Calculated properties

| Crystal | Case | Method | Remark | Result |
|---|---|---|---|---|
| bare monoclinic HfO2(-111) | C atom (in C11H10Co2O5; bonded to O and Co; one of 4 alike) of the adsorbed product of the step CCTBA → CO* + C11H10Co2O5* (CCTBA dissociates at its Co-C bond), coverage 0.76 per nm² | r2SCAN on r2SCAN+rVV10 geometries | the product may have lower forms | ground-state partial charge on C from Bader analysis 1.00 e; initial-state C 1s CLS range over like atoms (max − min) 0.58 eV |
| a-Si$_3$N$_4$ surface at coverages of 4.3 nm⁻² for NH$_2$ and 4.3 nm⁻² for NH | C atom (in a molecule with no bond to the surface; bonded to 2 H and 2 C; 1.5 Å above the adsorbate-free surface's top heavy atom) of intact adsorbed Ru(EtCp)2, adsorption density 0.86 nm⁻² | r2SCAN on r2SCAN+rVV10 geometries | one small patch, and a learned potential made the glass; the surface is metastable, as it has a lower form | ground-state partial charge on C from Bader analysis 0.02 e; Bader charge on core-ionised C, counting the hole's positive charge -1.10 e; increase in the adsorbate's Bader electron population with the core hole (an overestimate of the charge transfer) 0.07 |